{"compound": "wurtzite Al0.75Sc0.25N with 2.08% La on the cation sublattice", "system": "stress-free, one quasi-random Al35Sc12LaN48 cell, uniform polarization reversal through the layered hexagonal structure", "method": "GGA-PBEsol", "remark": "the same calculation in r2SCAN+rVV10 missed its lab check; real films switch at far lower fields", "homogeneous-switching coercive field from the path's steepest slope, forward [MV/cm]": 14.9, "theoretical intrinsic coercivity from the steepest slope of the polarization-reversal path, backward [MV/cm]": 14.0}
{"compound": "O* + NH2* → OH* + NH* on Al-terminated Al3Ti(110)", "method": "RPBE//rev-vdW-DF2", "activation energy relative to the separately adsorbed reactants [eV]": 0.97}